Simulation summary

Experimentally, MnTiO3 (R-3) has a formation enthalpy of -1358.5 kJ/mol (298 K). pyrophanite (MnTiO3) (space group R-3) was studied in DFT (PBE), where its formation energy equals -2.4 eV/atom.

Pb2(SO4)F2 (space group C2/c) was studied in r2SCAN meta-GGA, where its formation energy equals -1.9 eV/atom.

Within r2SCAN meta-GGA, NbI2Br2 (space group C2/m) is found to have a formation energy of -0.8 eV/atom.

Y4Zr3O12 (space group P1) was studied in r2SCAN meta-GGA, where its formation energy equals -3.8 eV/atom.

TcRhGeAs (space group P21/m) was studied in DFT (PBEsol), where its formation energy equals -0.4 eV/atom.

Cs5V2Sb2As2 (space group C2/m) was studied in r2SCAN+rVV10, where its formation energy equals -0.6 eV/atom.

Within r2SCAN meta-GGA, Lu2Rh3Ge5 (space group C2/c) is found to have a formation energy of -0.7 eV/atom.

ilmenite-type MgSnO3 (space group R-3) was studied in r2SCANh, where its formation energy equals -2.3 eV/atom.

LuIrAs (space group P-62m) was studied in r2SCAN meta-GGA, where its formation energy equals -1.1 eV/atom.

V4Sb2H (space group I4/mmm) was studied in r2SCAN meta-GGA, where its formation energy equals -0.3 eV/atom.

NiRhP (space group P4/nmm) was studied in r2SCAN meta-GGA, where its formation energy equals -0.7 eV/atom.

Within r2SCAN meta-GGA, Ti2Cd5Zn2B2 (space group P-6m2) is found to have a formation energy of -0.3 eV/atom.

Within r2SCAN+rVV10, CsAlSeI2 (space group Immm) is found to have a formation energy of -1.3 eV/atom.

Within r2SCAN+D4, GeSbI (space group P3m1) is found to have a formation energy of 0.0 eV/atom.

LaRuAgP2 (space group P4/nmm) (no spin) was studied in r2SCAN meta-GGA, where its formation energy equals -0.9 eV/atom.

RbBe2F5 (space group P321) was studied in r2SCAN meta-GGA, where its formation energy equals -3.4 eV/atom.

Within r2SCAN meta-GGA, CaYFe2Ni2Ge2Si2 (space group P-4m2) is found to have a formation energy of -0.6 eV/atom.

In experiments on Cu2ZnSnSe4 (I-4), the formation enthalpy is -391.91 kJ/mol, or -0.50773 eV/atom (298 K, calorimetry from elements). stannite-type Cu2ZnSnSe4 was studied in r2SCAN meta-GGA, where its formation energy equals -0.5 eV/atom.

Within r2SCAN meta-GGA, FeSb2O6 (space group P42/mnm) is found to have a formation energy of -1.6 eV/atom.

Within DFT (PBE), RbLiBeCl4 (space group Ama2) is found to have a formation energy of -1.8 eV/atom.

Within r2SCAN meta-GGA, Y2RuAl3 (space group R-3m) is found to have a formation energy of -0.6 eV/atom.

Within r2SCAN+rVV10, CsNaMn2As2 (space group P4mm) is found to have a formation energy of -0.6 eV/atom.

Within r2SCAN meta-GGA, Mn3Cr2O8 (space group C2/m) is found to have a formation energy of -2.1 eV/atom.

Within r2SCAN meta-GGA, V4Cr2C3H3 (space group C2/m) (no spin) is found to have a formation energy of -0.3 eV/atom.

Within DFT (PBE), LaCrN3 (space group Pm-3m) is found to have a formation energy of -0.6 eV/atom.

Within r2SCAN meta-GGA, SrYbF4 (space group I41/amd) is found to have a formation energy of -4.1 eV/atom.

Within r2SCAN+rVV10, TlSbP2Se6 (space group P-31c) is found to have a formation energy of -0.2 eV/atom.

Mn2GeO5 (space group C2/c) was studied in r2SCAN meta-GGA, where its formation energy equals -1.9 eV/atom.

Within DFT (PBE), PaUTiO6 (space group Pc) is found to have a formation energy of -3.3 eV/atom.

Mo2AlC MAX phase was studied in r2SCAN meta-GGA, where its formation energy equals -0.2 eV/atom.

Within r2SCAN meta-GGA, Cs2Se (space group Pbca) is found to have a formation energy of -1.3 eV/atom.

W2Ni3B (space group P63/mmc) (no spin) was studied in r2SCAN meta-GGA, where its formation energy equals 0.0 eV/atom.